compound, symmetry, system, method, work function [eV]
Mg3ZnAl, C2/m, "(110) surface, t_film = 4.2 Å", r2SCAN meta-GGA, 3.45
NiAlP, -, "slab model of the (110) surface, ≈12-Å-thick layer with the outermost Al substituted by Tl, indices in the ordered crystal's lattice basis", HSE06 hybrid DFT, 4.07
ZrV2Te6, -, 2D slab, r2SCAN meta-GGA, 5.32
GaSnBi, I4mm, "(110) surface, t_film = 12.2 Å", WC, 3.99